Calculated properties

r2SCAN on r2SCAN+rVV10 geometries run on bare (100) face of MgO, C atom (in CHO2; bonded to H and 2 O) of reacted HCOOH (split into CHO2 (on Mg) and H (on O)), coverage 0.71 per nm² (remark: other products may be lower; less sure, as electrons probably drifted into a level that the hole pulls down) finished: Bader charge of C (with the core hole, counting its charge) = 0.47 e, adsorbate's gain of Bader electrons with the core hole (which overstates the charge transfer) = 0.30
rev-vdW-DF2 run on the reaction C2H4* → CH2CH* + H* on Si-terminated TiSi(210) (axes b < c < a) (remark: this method missed its lab check) finished: activation barrier from the adsorbed reactant = 0.81 eV, energy of the transition state relative to the gas-phase reactant = 0.03 eV